Computed values

| compound | system | theory | ionization energy [eV] |
|---|---|---|---|
| molybdenum trisulphide | isolated sheet | GGA-PBE | 6.6 |